First-principles data

formula & case & method & remark & equivalent single-line IR intensity of the bleach (peak-height basis, per cell) [km/mol] \\
\hline
low-cristobalite SiO$_{2}$(101) (single-silanol coverage: 4.9 nm⁻²) & loss peak (mostly the O-H stretch of hydrogen-bonded OH bonded to Si; the higher in wavenumber of 2 such) in the infrared difference spectrum (after less before, reacting groups only, field normal to the surface, 20 cm-1 line width) of the step Hf-O-H* + GaMe3 → Hf-O-GaMe2* + CH4 (earlier: HfCl4 binds at O-H and loses Cl as HCl, then H2O replaces the grafted group's Cl with OH, releasing HCl (three times)), 1.6 nm² cell & r2SCAN+rVV10 & not checked against measurements; the product may have lower forms & 380 \\